(010) Fe$_{3}$Al$_{2}$ surface (Fdd2), 6.1 Å film by r2SCAN (remark: doubtful: the cells may differ in a second way, such as a distortion that only some of them made, so their differences needn't come from the stated change) => work function 4.6 eV
ordered Cs1.5Rb0.5KBi (No. 156), Na-on-Rb substitution (NaRb), substituted fraction x = 1/4 by r2SCAN => substitution energy 0.4 eV
(010) Mg$_{2}$GeSiO$_{6}$ surface (P2$_{1}$/c), 10.1 Å film by PBEsol+D3(BJ) (remark: doubtful: it includes the strain energy of another functional's geometry) => surface energy 2.2 J/m²
half-Heusler MgPdSb (F$\bar{4}$3m), Sn incorporated on the Sb sublattice, 12.5% Sn by WC => density of states within about 0.4 eV of the Fermi level 0.381 states/eV per atom
ordered In$_{0.5}$Ga$_{0.5}$Cl$_{3}$, two-dimensional (2D) nanosheet by HSEsol => calculated band gap 5.5 eV
wurtzite aluminum arsenide (P6$_{3}$mc) by SG4 => mean electron mass 0.29 electron masses [measured: AlAs (zincblende, F-43m): electron mass 0.35 m_e (X minimum)]
(100) Ir$_{8}$Pt surface (I4/mmm), 16.3 Å film by HSE06 => calculated band gap 0.0 eV
V3C (Cmcm) by PBEsol => bulk modulus 264 GPa
Mg$_{3}$Y$_{3}$AgZn$_{2}$ (P31m), neutral Y vacancy defect, 27-atom cell, from the pure elements by HSE06 (remark: doubtful: it includes the strain energy of another functional's geometry) => defect formation energy 2.7 eV
Br6Tl2W (I4/m) by PBEsol => elastic constant C33 24.73 GPa, elastic constant C44 4.51 GPa, Poisson's ratio (Hill average) 0.377, longitudinal speed of sound in a polycrystal 1.969 km/s, transverse speed of sound in a polycrystal 0.875 km/s, elastic Debye temperature 95.63 K
Cd$_{3}$HgSe$_{2}$Te$_{2}$ (Amm2), As incorporated on the Te sublattice, 1 in 8 by r2SCAN+SOC (remark: doubtful: it includes the strain energy of another functional's geometry) => substitution energy 1.4 eV
Cu4MnTe4 (I-42m) by PBEsol => volume 22 Å³ per atom
CsK$_{2}$RhO$_{2}$ (I4/mmm) by mTASK => largest spin moment on one atom 1.417 μB
Mg2Pd4AuBi (R-3m), neutral Au vacancy, 32-atom cell by r2SCAN => mean outward shift of the defect site's first shell of neighbours -0.066 Å, largest shift of a host atom 0.182 Å
(110) Ta$_{3}$In surface (P4/mmm), 4.8 Å film by SG4 (remark: doubtful) => density of states within about 0.2 eV of the Fermi level 1.175 states/eV per atom
Hf3TiS2Se6 (C2/m), sheet, 1 layer by HSE06+D3 => cleavage energy 0.2 J/m²
Nb$_{2}$CrCo (P4/mmm) by BEEF-vdW => calculated band gap 0.0 eV
In$_{2}$GaTeSe$_{2}$, neutral Ga vacancy defect (next to 1 In and 3 Te) in a sheet, 36-atom cell, from the pure elements by r2SCAN => defect formation energy 2.4 eV
InGaBi2 (C2/m) by PBEsol => volume 27 Å³ per atom
zinc-blende mercuric selenide, Cr incorporated on the Hg sublattice, 1 in 16 by PBEsol => substitution energy 0.7 eV
ScZn$_{2}$Ga (P4/mmm) by HSE12s => elastic constant C33 123.6 GPa, elastic constant C44 63.87 GPa, Poisson's ratio (Hill average) 0.253
(11$\bar{2}$0) Pb$_{2}$SnS$_{2}$Te surface (P$\bar{3}$m1), 8.5 Å film by HSE06 => calculated band gap 1.6 eV
Pd (Fm-3m), Pt substituting for Pd, 1 in 27 by PBEsol => density of states within about 0.4 eV of the Fermi level 1.731 states/eV per atom
Hf4TiW (Amm2) by r2SCAN+SOC => density of states within about 0.4 eV of the Fermi level 1.170 states/eV per atom, energy of mixing from Ti5W and Hf5W in the Cmmm structure 29.38 meV/atom
Na$_{2}$SiTeO$_{6}$ (R3), neutral Si antisite on the Te site, 40-atom cell, from the pure elements by HSE06 => defect formation energy -1.1 eV
Mg$_{2}$Pt$_{3}$Ga$_{2}$ (R$\bar{3}$m), neutral interstitial Ga, 28-atom cell, from the pure elements by PBEsol => defect formation energy 0.8 eV
Nb$_{3}$W$_{2}$Mo$_{4}$ (P$\bar{3}$m1) by HSE06 => calculated band gap 0.0 eV
SrNbO$_{3}$ (R$\bar{3}$c), neutral Nb vacancy defect, 40-atom cell, from the pure elements by r2SCAN+rVV10 (remark: doubtful: it includes the strain energy of another functional's geometry) => defect formation energy 2.0 eV
(001) Cs$_{2}$PbCl$_{2}$Br$_{2}$ surface (I4/mmm), 8.9 Å film by r2SCAN => electron affinity 2.3 eV
(100) Y$_{2}$ScGe$_{2}$ surface (P4/mbm), 14.5 Å film by r2SCAN => surface energy 1.6 J/m²
MgYIr4 (F-43m) by vdW-DF2 => density of states within about 0.4 eV of the Fermi level 0.927 states/eV per atom, shear modulus (Hill average) 32.67 GPa, Young's modulus (Hill average) 91.79 GPa, elastic constant C11 175.4 GPa, elastic constant C12 153.8 GPa, elastic constant C44 65.66 GPa
BeAs2 (C2/c), P substituting for As (site 2 of 5), 1 in 16 by HSE06 (remark: doubtful: it includes the strain energy of another functional's geometry) => substitution energy 0.0 eV